| Crystal | Functional | Remark | p-type Schottky barrier [eV] |
|---|---|---|---|
| crystalline Pt₃Mo on an a-Al₂O₃ substrate, interfacial oxygen 4.5 nm⁻² | r²SCAN with HSE06 band edges | a learned potential made the glass; doubtful | 2.627 |
| crystalline Ti₃Rh on an a-HfO₂ substrate, interfacial oxygen 4.5 nm⁻² | r²SCAN with HSE06 band edges | a learned potential made the glass; doubtful | 4.265 |